Calculated properties

compound; symmetry; system; theory; result
BiInLaN; R3m; -; HSE06; volume 26.0 Å³ per atom
CdHgGeS4; Pc; -; HSE06+D3; "calculated least direct gap 2.44 eV; calculated band gap with spin-orbit coupling 2.44 eV; density 5.38 g/cm³; energy above competing phases 0 meV/atom"
Cu3RhMg2; P63/mmc; -; r2SCAN; formation energy -0.19 eV per atom
TiC2N4; Pn-3m; -; r2SCAN; volume 26.0 Å³ per atom
Th7Ge2S6; Fm-3m; -; r2SCAN; "shear modulus 46 GPa; Young's modulus 118 GPa"
MgLa2S4; Fd-3m; La-site Ca (Ca_La); the study of a defect (r²SCAN, along one configuration coordinate); "room-temperature width of the acceptor's emission band 0.48 eV; defect's Huang-Rhys factor 29.7"
W16Zr7PdO64; R3; -; r2SCAN; "density 5.11 g/cm³; energy above competing phases 61 meV/atom; cohesive energy 6.54 eV/atom"
Pt2SbP7F24(02-21) surface; R3m; -; r²SCAN+rVV10; surface energy 0.13 J/m²